(001)-oriented In5IrSr surface (P4/mmm, #123), terminated by SrIn over 2 In by r2SCAN -> work function φ 2.9 eV
(100)-oriented CuFeMnS4 surface (P4122, #91), terminated by Cu2MnFeS4 over 2 S and 2 Mn by r2SCAN -> work function φ 5.5 eV
(001)-oriented Cu4Sc3Zr surface (P4/mmm, #123), terminated by Sc over Cu and Zr by r2SCAN -> work function φ 3.3 eV
(001)-oriented LaPPd2Sb surface (P4/nmm, #129), terminated by half a plane of Sb over La by r2SCAN -> work function φ 4.4 eV